Computed values

magnesium oxide, Cr(Mg), charge state 0, 4 unpaired spins by r2SCAN meta-GGA → minimum principal value of the onsite force-constant tensor Φii of the chromium atom 13.3 eV/Å², on-site force constant of Cr along the intermediate principal axis 13.3 eV/Å², on-site force constant of Cr along the stiffest direction 16.7 eV/Å²